Simulation summary

When the reaction WCl5 → WCl4* + Cl* at a full inhibitor layer of aniline (bound by aniline → C6H6N* + ½ H2; 4.5 per nm²) on TiN(100) (clean surface) (lateral cell area: 1.78 nm²) is calculated with r2SCAN+rVV10, the interatomic distance between the reacting tungsten and chlorine atoms at the transition state is 3.07 Å and the interatomic distance between the reacting chlorine and titanium atoms at the transition state is 2.44 Å.